Relaxed structures from a DFT study of the aqueous oxidation of the Si-H bond of SiH(CH3)2-H (a cluster model of hydrogen-rich SiC or SiCO) by HO2⁻; 3 further explicit waters

They can include metastable forms and fragments. Learned potentials proposed many of the starting structures.

The reactants' complex (2 C, 15 H, 5 O and 1 Si atoms, charge -1, singlet), relaxed in B3LYP-D4 in a continuum of water:
23
pbc="F F F"
C 1.268 1.744 0.776
Si 2.326 0.285 0.28
C 2.034 -0.24 -1.491
H 3.767 0.63 0.463
O -1.625 -0.702 0.155
O -1.449 -2.002 -0.493
O -4.211 -0.591 0.641
O -0.658 -1.035 2.575
O -1.471 1.073 -1.779
H 1.474 2.048 1.816
H 1.468 2.607 0.119
H 0.199 1.492 0.696
H 2.054 -0.866 1.193
H 0.99 -0.561 -1.636
H 2.693 -1.078 -1.772
H 2.23 0.599 -2.179
H -0.497 -2.017 -0.691
H -4.624 -0.32 -0.191
H -3.225 -0.639 0.435
H 0.304 -1.076 2.465
H -1.013 -0.902 1.64
H -1.506 0.39 -1.037
H -0.529 1.162 -1.985

The products' complex (2 C, 15 H, 5 O and 1 Si atoms, charge -1, singlet), relaxed in B3LYP-D4 in a continuum of water:
23
pbc="F F F"
C -1.507 2.07 -0.6
Si -0.928 0.361 -1.114
C 0.364 0.527 -2.466
H -1.052 -3.422 0.554
O -1.572 -2.695 0.925
O -0.367 -0.495 0.148
O -0.148 0.64 2.489
O 2.074 -1.429 0.065
O 2.543 -0.154 2.523
H -0.669 2.66 -0.191
H -2.289 2.011 0.175
H -1.922 2.622 -1.461
H -2.114 -0.337 -1.725
H 0.701 -0.462 -2.82
H -0.037 1.08 -3.333
H 1.248 1.073 -2.094
H -0.278 0.208 1.581
H -0.705 0.128 3.094
H 2.517 -1.007 -0.686
H -1.111 -1.859 0.602
H 1.128 -1.064 0.048
H 2.507 -0.622 1.658
H 1.618 0.166 2.63

An intermediate (2 C, 15 H, 5 O and 1 Si atoms, charge -1, singlet), relaxed in B3LYP-D4 in a continuum of water:
23
pbc="F F F"
C 1.026 -2.174 2.067
Si -0.448 -1.073 1.623
C -0.259 0.781 1.952
H -1.232 -1.366 2.957
O 0.164 -0.883 -0.269
O 1.494 -0.328 -0.523
O -1.297 -0.618 -2.412
O 1.018 2.319 -1.194
O -0.954 1.979 -3.059
H 1.896 -2.036 1.407
H 0.722 -3.234 2.009
H 1.341 -1.986 3.107
H -1.589 -1.605 0.789
H -1.213 1.294 1.738
H 0.52 1.257 1.338
H -0.024 0.963 3.015
H 1.305 0.621 -0.726
H -0.722 -0.742 -1.586
H -0.962 -1.257 -3.058
H 0.299 2.265 -1.873
H 0.614 2.767 -0.436
H -1.093 1.006 -2.906
H -0.608 2.049 -3.961
